{"compound": "amorphous HfO2 with 6.7 OH per nm²", "system": "reaction [C2H4S2]H* + HfCl4 → [C2H4S2]HfCl3* + HCl at a full inhibitor layer of 1,2-ethanedithiol (bound by ethanedithiol + OH* → C2H5S2* + H2O; 3.3 per nm²), less one molecule per cell,, 1.19 nm² cell", "method": "optB88-vdW//r2SCAN+rVV10", "remark": "not checked against measurements; one patch of a glass that a learned potential made", "saddle-point energy relative to the isolated reactants [eV]": -0.23, "ΔE‡ (from the adsorbed state) [eV]": 1.10, "ΔE_r for forming the adsorbed products from the non-interacting reactants [eV]": -0.76, "ΔE_rxn (separated reactants → separated products) [eV]": -0.14}